Cu$_{4}$Mn$_{3}$FeIn$_{8}$O$_{20}$ in Pmm2 | r²SCAN+U | energy of formation -1.70 eV/atom
Ga$_{3}$S$_{4}$ in P2/c | r²SCAN+rVV10 | energy of formation -0.77 eV/atom
MgBe$_{3}$O$_{4}$ in Pca2$_{1}$ | hybrid DFT (HSE06) | energy of formation -2.80 eV/atom
In$_{3}$SbS$_{4}$ in P2$_{1}$/m | r²SCAN+rVV10 | energy of formation -0.64 eV/atom
Mg$_{2}$FeAlMo$_{2}$O$_{8}$ in Pmma | r²SCAN+U | energy of formation -2.45 eV/atom
TiMo$_{4}$Ga$_{2}$ in Pmm2 | DFT (r2SCAN) | energy of formation -0.26 eV/atom
Ge$_{3}$WN$_{4}$ in P6$_{3}$/mmc | DFT (r2SCAN) | energy of formation -0.16 eV/atom
Nb$_{6}$TcBi in Pm-3 | DFT (r2SCAN) | energy of formation -0.06 eV/atom